Computed values

Calculations on Hg substituting for Au in AuBeSb (space group Cmc21) (1 in 8) with DFT-PBEsol yield a density of states within about 0.4 eV of the Fermi level of 0.220 states/eV per atom.